With HSE06, we obtain for PdCoIr₂Si₂ (space group P3m1, no. 156) (remark: doubtful) a volume of 13.4 Å³ per atom.

With EAM (force field), we obtain for Cu₂NiCo₂ (space group C2/m, no. 12) (uniaxial [010] strain of +1%) a volume of 11.4 Å³ per atom.